Al3 Mn1 Zr2 in P6$_{3}$/mmc; DFT-r2SCAN; volume 17.5 Å³/atom
LiMgSbO4 in I-4; r²SCAN0; volume 10.9 Å³/atom
Na1 Se2 Ta1 in R3m; r²SCAN+rVV10; volume 19.9 Å³/atom
Ba2 F7 Y1 in C2/c; DFT-r2SCAN; volume 15.1 Å³/atom